{"formula": "trigonal CuIr2O6", "sg": "P321, trigonal", "case": "(11-20) facet", "xc": "r²SCAN", "E_surf [J/m²]": 1.57}
{"formula": "trigonal Hf2ZrOs3Ir3Al3", "sg": "P3m1, trigonal", "case": "(10-14) facet", "xc": "r²SCAN", "remark": "may be polar", "E_surf [J/m²]": 2.60}
{"formula": "monoclinic Dy10TiSi9O34", "sg": "Cm, monoclinic", "case": "(31-2) facet", "xc": "r²SCAN", "remark": "may be polar", "E_surf [J/m²]": 1.39}
{"formula": "monoclinic Pd7PtIn2Al2", "sg": "Pm, monoclinic", "case": "(013) facet", "xc": "r²SCAN+rVV10", "E_surf [J/m²]": 1.66}